DFT results

We ran DFT (PBEsol) on B2 YIn in Pm-3m and found that its Poisson's ratio (Hill) is 0.336.